When Cs2Sc2TiS6 [C2/m] is calculated with r2SCAN+rVV10, the Sc quadrupolar coupling constant CQ (absolute value) is 1.19 MHz, the max. NQR freq. (Sc) is 0.248 MHz, the Vzz(Ti) is -0.32 ×10²¹ V/m², the quadrupole asymmetry parameter for titanium is 0.43, the Ti quadrupolar coupling constant CQ (absolute value) is 1.90 MHz and the max. NQR freq. (Ti) is 0.399 MHz.

When BaMgIn2Al [I-4m2] is calculated with r2SCAN meta-GGA, the average volume per atom is 27.9 Å^3/atom.

We ran r2SCAN+rVV10 on Sr2Ag4Sb3As [P-4m2] and found that its shear elastic modulus is 18.4 GPa, its modulus of elasticity is 50.3 GPa, its Poisson ratio (ν) is 0.37, its crystal density is 7.02 g/cm^3, its bulk modulus −V(∂P/∂V) is 64.1 GPa and its universal anisotropy index A^U is 0.08.

We ran r2SCAN+U on TlCeMo2O8 [P-3m1] and found that its unsigned on-site spin magnetic moment (Ce, w/ SOC) is 0.94 Bohr magnetons and its total spin moment M_spin with spin–orbit coupling (SOC) is 0.99 μB per formula unit.

We ran r2SCAN+rVV10 on C11H11NO3S [P-1] and found that its hole effective mass along [010] is 2.9 mₑ.

When ordered Sr0.5Ca0.5Cu5 [Pmmm] is calculated with r2SCAN meta-GGA, the 3d orbital population per Cu atom (occupied states) is 9.8 and the barycentre of the filled part of the Cu 3d band referenced to the Fermi energy is -3.12 eV.

We ran r2SCAN meta-GGA on GaRh2O6 [P42/mnm] and found that its Vzz(Ga) is 3.24 ×10²¹ V/m², its quadrupole asymmetry parameter for gallium is 0.15, its Ga quadrupolar coupling constant CQ (absolute value) is 13.4 MHz, its max. NQR freq. (Ga) is 6.72 MHz, its Vzz(Rh) is -9.03 ×10²¹ V/m² and its quadrupole asymmetry parameter for rhodium is 0.90.

We ran r2SCAN meta-GGA on Zr4RhIr [I422] and found that its real part of the dielectric function at 633 nm is 2.8 and its imaginary part of the dielectric function at 633 nm is 25.

We ran r2SCAN meta-GGA on La4RhIn3 [P4/mmm] and found that its spectral width of the hyperbolic regime is 0.00 eV and its absorptive part ε2 of the interband dielectric function averaged from 800 to 2500 nm is 37.

We ran r2SCAN meta-GGA on RhIr3Si2 [Pmc21] and found that its average volume per atom is 13.4 Å^3/atom.

When Rh5CuIn6 [P2/m] is calculated with r2SCAN meta-GGA, the unscreened Drude plasma energy is 4.73 eV, the minimum Drude plasma frequency over polarization directions is 3.83 eV, the energy of the lowest plasmon mode is 12.23 eV, the Q_LSP (−ε′/ε″) at 633 nm is 0.13, the solar-weighted absorptance of an optically thick sample is 43 % and the T_vis of a 10 nm film is 37 %.

When LiCaAlF6 [P-31c] is calculated with r2SCAN meta-GGA, the 3p orbital population per Al atom (occupied states) is 0.5, the barycentre of the filled part of the Al 3p band referenced to the valence band edge Ev is -2.69 eV, the 2p orbital population per F atom (occupied states) is 5.7 and the barycentre of the filled part of the F 2p band referenced to the valence band edge Ev is -1.33 eV.

When CuAgAl [P21/m] is calculated with r2SCAN meta-GGA, the E_f is -0.08 eV per atom.

When LaMg3As3 [R-3] is calculated with r2SCAN+rVV10 shifted to the HSE06 gap, the refractive index for 589 nm light polarised normal to the c axis is 3.48 and the refractive index n in the crystallographic c direction at λ = 589 nm is 3.99.

When V(OH)3 [P-1] is calculated with r2SCAN+U, the magnetization M is 0.29 μB per atom.

We ran r2SCAN+U+rVV10 on Cs4FeO3 [P-1] and found that its E_f is -1.44 eV per atom.